Cs2K4IBr5 [Cmmm] by MS-PBEl (remark: doubtful: it includes the strain energy of another functional's geometry) → energy of mixing from CsK2Br3 and CsK2I3 in the I4/mmm structure 15.09 meV/atom